Simulation summary

Formula	Symmetry	Method	Remark	ΔE vs. Fdd2 order [meV per atom]
NaBiS2	Cmmm	DFT-LDA	doubtful: it includes the strain energy of another functional's geometry	-13.43